Simulation summary

## 4H-silicon carbide, (As_Si–Be_Si) defect complex, most stable geometry for each charge state
DD-r²SCAN results
remark: not checked against measurements
lowest principal value of the elastic dipole (positive if it expands the crystal) (charge -1, Fermi level at the valence band top): 0.0 eV
middle principal value of the elastic dipole (positive if it expands the crystal) (charge -1, Fermi level at the valence band top): 0.1 eV
highest principal value of the elastic dipole (positive if it expands the crystal) (charge -1, Fermi level at the valence band top): 4.2 eV

## baddeleyite-type hafnium dioxide, (C_O–Y_Hf) defect complex, most stable geometry for each charge state
DD-r²SCAN results
remark: the supercell may bias an open shell's anisotropy; not checked against measurements
lowest principal value of the elastic dipole (positive if it expands the crystal) (charge 0): 6.5 eV
middle principal value of the elastic dipole (positive if it expands the crystal) (charge 0): 13.8 eV
highest principal value of the elastic dipole (positive if it expands the crystal) (charge 0): 21.7 eV

## wurtzite aluminum nitride, (Mg_Al–Zr_Al) defect complex, most stable geometry for each charge state
r²SCAN results
remark: not checked against measurements
lowest principal value of the elastic dipole (positive if it expands the crystal) (charge -1, Fermi level at the valence band top): 5.0 eV
middle principal value of the elastic dipole (positive if it expands the crystal) (charge -1, Fermi level at the valence band top): 25.9 eV
highest principal value of the elastic dipole (positive if it expands the crystal) (charge -1, Fermi level at the valence band top): 27.5 eV

## rutile stannic oxide (space group P42/mnm), Rh_Sn, most stable geometry for each charge state
r²SCAN results
remark: the supercell may bias an open shell's anisotropy; not checked against measurements
lowest principal value of the elastic dipole (positive if it expands the crystal) (charge +1, Fermi level at the valence band top): -8.8 eV
middle principal value of the elastic dipole (positive if it expands the crystal) (charge +1, Fermi level at the valence band top): -6.0 eV
highest principal value of the elastic dipole (positive if it expands the crystal) (charge +1, Fermi level at the valence band top): -5.2 eV

## diamond-cubic germanium (space group Fd-3m), (As_Ge–Bi_Ge) defect complex, most stable geometry for each charge state
DD-r²SCAN results
remark: the pair may not be bound
lowest principal value of the elastic dipole (positive if it expands the crystal) (charge +2, Fermi level at the valence band top): 9.5 eV
middle principal value of the elastic dipole (positive if it expands the crystal) (charge +2, Fermi level at the valence band top): 10.1 eV
highest principal value of the elastic dipole (positive if it expands the crystal) (charge +2, Fermi level at the valence band top): 10.1 eV